DFT results

Crystal, Symmetry, Case, Theory, Result
Co2Si, No. 194, external pressure of 4 GPa, AM05, density of states within about 0.2 eV of the Fermi level 0.890 states/eV per atom
defect chalcopyrite CdAl2Te4, -, "+3% biaxial strain in (001), no Poisson relaxation", PET-OMat-S (machine-learned potential), "energy relative to the unstrained cell 9.732 meV/atom; mean in-plane stress, positive in tension 1.424 GPa"
Sc3YAl2N6, No. 8, -, DFT-PBEsol, mean electron effective mass 0.66 electron masses
Cd4HgSe5, I-4m2, +2% biaxial strain in the (100) plane, DFT-HSE06, theoretical smallest direct gap 0.965 eV